DFT results

Sr3RuFe2O9 (P-3m1) (-1% biaxial strain in the (11-20) plane) was studied in DFT-PBEsol, where its density of states within about 0.4 eV of the Fermi level equals 0.400 states/eV per atom, its spin polarisation near the Fermi level equals 25.41 %, its largest spin moment on one atom equals 2.740 μB, its energy relative to the unstrained cell equals 2.478 meV/atom and its mean in-plane stress, positive in tension equals -3.331 GPa. BaV5O8 (P4/m) was studied in r²SCAN-L, where its density of states within about 0.4 eV of the Fermi level equals 0.324 states/eV per atom. Within HISS, NbCo6Ni5 (Cmmm) (remark: doubtful: the cell isn't fully relaxed) is found to have a density of states within about 0.4 eV of the Fermi level of 0.336 states/eV per atom, a spin polarisation near the Fermi level of 1.74 % and a largest spin moment on one atom of 1.974 μB. Within DFT-r2SCAN, Ti6Co5Ni (Immm) is found to have a density of states within about 0.4 eV of the Fermi level of 0.716 states/eV per atom, a spin polarisation near the Fermi level of 30.81 % and a largest spin moment on one atom of 1.424 μB. C18H12AgS12 (P-1) was studied in rVV10, where its density of states within about 0.4 eV of the Fermi level equals 0.139 states/eV per atom, its shear modulus (Hill average) equals 8.63 GPa, its Young's modulus (Hill average) equals 22.51 GPa and its Poisson's ratio (Hill average) equals 0.305. Within TM, Zr3PtPdNiAl3 (P-6) is found to have a density of states within about 0.4 eV of the Fermi level of 0.493 states/eV per atom. Within v2-sregTM, BiAsTe (Pnma) (on the lattice of BiAsSe) is found to have a density of states within about 0.4 eV of the Fermi level of 0.138 states/eV per atom. Sc3Sb2Te (C2/m) (Immm order) was studied in optB88-vdW, where its density of states within about 0.4 eV of the Fermi level equals 0.485 states/eV per atom. Within DFT-HSE06, Ca3HfRh8 (P3m1) is found to have a density of states within about 0.4 eV of the Fermi level of 0.528 states/eV per atom. Within DFT-PBEsol, Cd2Sn2HgTe5 (P1) is found to have a density of states within about 0.4 eV of the Fermi level of 0.285 states/eV per atom and an energy relative to the C2/m order of 0.784 meV/atom. ScCoBC (Pmc21) was studied in DFT-PBEsol, where its density of states within about 0.4 eV of the Fermi level equals 0.628 states/eV per atom and its energy relative to the Pmm2 order equals -36.60 meV/atom. Within DFT-PBEsol, Mn4FeRu3Ni4Ga4 (P-43m) is found to have a density of states within about 0.4 eV of the Fermi level of 0.693 states/eV per atom, a spin polarisation near the Fermi level of 49.20 % and a largest spin moment on one atom of 3.004 μB.